HSE06@PBE predicts that cubic PtS2 (platinum disulphide) (Fd-3m) has a calculated Eg^dir of 2.095 eV.
PET-OMat-S (machine-learned potential) gives orthorhombic Bi2GeSeTe3 (Imm2) an E_form of -0.11 eV/atom.
DFT (PBEsol) predicts that cubic La2NiO6Ti (Fm-3m) has a net spin moment of 0.20 μB/atom.
PW91 gives rhombohedral AsClHg2 (R3m) an E_form of -0.33 eV/atom.
PET-OMat-S (machine-learned potential) gives quaternary Heusler CrFeCoGa (F-43m) (remark: without LO-TO splitting) a top zone-centre optical mode of 261 1/cm.
rigid-ion Morse (force field) gives quartz-type germanium(IV) oxide (under biaxial strain of +2.4% in the (0001) plane) (remark: doubtful) an E_strain of 2.876 meV per atom and a direction-averaged in-plane stress σip (positive for tension) of 1.519 GPa.
DFT (PBEsol) predicts that Ta2W2Se5Te3 (P3m1) (-2.25% biaxial strain in the (0001) plane, other dimensions held) (remark: doubtful: the average over energy may be far from the value at the Fermi level itself, and can even change the other way) has a density of states within about 0.4 eV of the Fermi energy of 0.440 states/eV per atom.
PBE+U gives orthorhombic F12LiMn5 (Cmmm) a volume per atom of 13.0 Å³ per atom.